Computed values

At the QSGW level, cubic BaSnO3 in Pm-3m shows a theoretical band gap of 4.21 eV. In experiments on BaSnO3 (Pm-3m), the band gap is 3.0 eV.

At the HSE06+D3 level, SrSnS₃ in Pnma, orthorhombic shows a theoretical band gap of 1.63 eV.